DFT results

crystal & symmetry & case & theory & result \\
\hline
Sc$_3$SeS$_2$ (001) surface & #71 & film thickness 5.6 Å & r²SCAN & mean nearest-neighbor separation 2.597 Å; distance between the top and bottom atomic planes of the slab 3.785 Å; shortest interatomic distance d$_{min}$ 2.543 Å \\
WSTe & #186 & 2D form, 2-layer stack & rev-vdW-DF2 & mean nearest-neighbor separation 2.534 Å; thickness t measured between outermost atomic centres 10.04 Å; average spacing between neighboring layers 6.632 Å \\
orange HgI$_2$ & #141 & 2D form, 2-layer stack & HSE06+D3 & mean nearest-neighbor separation 2.813 Å; thickness t measured between outermost atomic centres 12.88 Å; average spacing between neighboring layers 6.294 Å \\
CdSbO$_2$Cl (010) surface & #11 & film thickness 8.0 Å & r²SCAN & mean nearest-neighbor separation 2.140 Å; distance between the top and bottom atomic planes of the slab 6.547 Å; shortest interatomic distance d$_{min}$ 1.958 Å \\
Pd$_2$Ni (100) surface & #139 & film thickness 6.8 Å & r²SCAN & mean nearest-neighbor separation 2.511 Å; distance between the top and bottom atomic planes of the slab 5.369 Å; shortest interatomic distance d$_{min}$ 2.487 Å \\
ordered CdSe$_{0.4}$Te$_{0.6}$ (100) surface & #44 & film thickness 4.5 Å & HSE06 & mean nearest-neighbor separation 2.641 Å; distance between the top and bottom atomic planes of the slab 3.321 Å; shortest interatomic distance d$_{min}$ 2.578 Å \\
ordered Ni$_2$Ge$_{0.5}$Si$_{0.5}$ (100) surface & #31 & film thickness 3.7 Å & GGA-PBEsol & mean nearest-neighbor separation 2.359 Å; distance between the top and bottom atomic planes of the slab 2.405 Å; shortest interatomic distance d$_{min}$ 2.291 Å \\
La$_3$Cu$_2$Sn$_2$ (100) surface & #71 & film thickness 10.9 Å & r²SCAN & mean nearest-neighbor separation 2.819 Å; distance between the top and bottom atomic planes of the slab 9.012 Å; shortest interatomic distance d$_{min}$ 2.382 Å \\
TaNbGe & Pnma & (001) surface, 4.2 Å film & r²SCAN & mean nearest-neighbor separation 2.663 Å; distance between the top and bottom atomic planes of the slab 2.688 Å; shortest interatomic distance d$_{min}$ 2.655 Å \\
Gd2Si2O7 & P21/c & (010) surface, 16.5 Å film & GGA-PBEsol & mean nearest-neighbor separation 1.745 Å; distance between the top and bottom atomic planes of the slab 15.38 Å; shortest interatomic distance d$_{min}$ 1.615 Å \\
CeCoC$_2$ (010) surface & #9 & film thickness 13.0 Å & r²SCAN & mean nearest-neighbor separation 1.813 Å; distance between the top and bottom atomic planes of the slab 11.69 Å; shortest interatomic distance d$_{min}$ 1.351 Å \\
Zr$_3$B$_4$ (010) surface & #71 & film thickness 8.8 Å & r²SCAN & mean nearest-neighbor separation 2.110 Å; distance between the top and bottom atomic planes of the slab 7.082 Å; shortest interatomic distance d$_{min}$ 1.820 Å \\